Computed values

crystal & symmetry & case & method & theoretical lowest direct bandgap [eV] & E_strain [meV atom⁻¹] & avg. in-plane stress (+ = tension) [GPa] \\
\hline
Mg2Hg4Se5S & Cm, no. 8 & under biaxial strain of +1.5% in the (100) plane, other dimensions fixed & HSE & 1.042 & 4.319 & 1.612 \\